{"compound": "the aqueous cleavage of the Sc-N bond of Sc(OH)2(H2O)-NHSc(OH)2(H2O) (a cluster model of ScN) by HF", "system": "3 further explicit waters, etchant at 1 mol/L, a path on which the metal first binds the new group", "method": "ωB97M-V/C-PCM//B3LYP-D4", "remark": "this method missed its lab check; the change with temperature is unreliable; the metal has fewer neighbors than in many solids, so may react far more easily than its film; the metal may hold too few waters; ωB97M-V's barriers on metals are below measured ones; forms with a further bridge, which can be much lower, were left out", "per-bond log10 TST rate (rate in s⁻¹) for 1 M etchant at T = 80 °C": 0.1}
{"compound": "GaAs", "space_group": "F-43m", "system": "ordered alloy with P on 1 of 8 As sites, neutral Ga8As7P cell of symmetry F-43m, in tension along [111], other stresses relaxed", "method": "RPBE", "true stress at 14% elongation [GPa]": 9.82, "true stress at 15% elongation [GPa]": 9.79, "true stress at 16.2% elongation [GPa]": 9.49, "true stress at 17.5% elongation [GPa]": 8.98}
{"compound": "adsorbed MoO₂Cl on Mo(321)", "method": "detailed balance with unit sticking on r2SCAN+rVV10//rev-vdW-DF2", "remark": "the same calculation in rev-vdW-DF2 missed its lab check on binding energies", "log10 k_des (s⁻¹) at 200 °C": -56.1, "log10 k_des (s⁻¹) at 300 °C": -43.0, "log10 k_des (s⁻¹) at 400 °C": -33.8}
{"compound": "RuAl (ruthenium aluminide)", "space_group": "No. 221", "system": "in uniaxial strain normal to (110), lateral lattice held", "method": "DFT-r2SCAN", "remark": "run without spin, though a magnetic state lies lower at the highest stress; past the first instability in r2SCAN", "separation of the ruthenium–aluminum neighbours most extended by the load at 18% applied tensile strain [angstrom]": 2.900, "separation of the ruthenium–aluminum neighbours most extended by the load at 21% applied tensile strain [angstrom]": 2.954, "separation of the ruthenium–aluminum neighbours most extended by the load at 24% applied tensile strain [angstrom]": 3.009, "separation of the ruthenium–aluminum neighbours most extended by the load at 27% applied tensile strain [angstrom]": 3.064, "separation of the ruthenium–aluminum neighbours most extended by the load at 30% applied tensile strain [angstrom]": 3.119, "separation of the ruthenium–aluminum neighbours most extended by the load at 33% applied tensile strain [angstrom]": 3.175}
{"compound": "Si (silicon)", "space_group": "No. 227", "system": "ordered substitutional alloy with Sn occupying 1/16 of the Si sites, neutral Si15Sn cell of symmetry F-43m", "method": "DFT-PBEsol", "mean lattice parameter ⟨a⟩ (host-cell basis) [angstrom]": 5.504}
{"compound": "gaseous ZrF4(OMe2)⁺", "system": "doublet, in loosely held pieces, cation of: (dimethyl ether)tetrafluorozirconium", "method": "ωB97X-D3(BJ)", "Hirshfeld atomic charge of Zr [e]": 1.10, "least positive Hirshfeld partial charge among the fluorine atoms [e]": -0.26, "maximum Hirshfeld partial charge among the F atoms [e]": -0.24, "Zr Hirshfeld spin population": 0.00, "Hirshfeld ρs per F atom": 0.00}
{"compound": "bare W(110)", "system": "reaction Mo(NtBu)2(NMe2)2 → Mo(NtBu)2(NMe2)* + NMe2* (Mo(NtBu)2(NMe2)2 = bis(tert-butylimido)bis(dimethylamido)molybdenum) at a full inhibitor layer of butanal (bound by butanal → C4H7O* + ½ H2; 4.0 per nm²), less one molecule per cell,, 1.48 nm² cell, gas at 10 Pa", "method": "transition-state theory on r2SCAN+rVV10", "remark": "not checked against measurements; the inhibitors move aside, over an unknown barrier; with estimated vibrations", "activation energy of the reaction from the adsorbed state, from the local Arrhenius slope at 250 °C [eV]": 1.72, "log10 of the prefactor of the reaction from the adsorbed state in s⁻¹ at 250 °C": 9.3, "log10 of the first-order rate constant for reaction of the adsorbed species, in s⁻¹, at 250 °C": -7.3, "decadic logarithm of the reverse reaction rate constant, k in s⁻¹, at 250 °C": -0.6, "base-10 logarithm of the per-site forward rate in s⁻¹ at 250 °C, assuming no reverse reaction": -13.4}
{"compound": "amorphous WO3 with 4.1 OH per nm² (a model of tungsten's native oxide)", "system": "reaction O-H* + Hf(NEtMe)4 → O-Hf(NEtMe)3* + HNEtMe (Hf(NEtMe)4 = tetrakis(ethylmethylamido)hafnium), 1.46 nm² cell, gas at 10 Pa", "method": "transition-state theory on optB88-vdW//r2SCAN+rVV10", "remark": "not checked against measurements; an upper limit; one patch of a glass that a learned potential made", "Arrhenius activation energy for product desorption into the gas phase at 250 °C [eV]": 0.89, "decadic logarithm of the rate constant for release of the gaseous product from the surface in s⁻¹ at 250 °C": 10.5}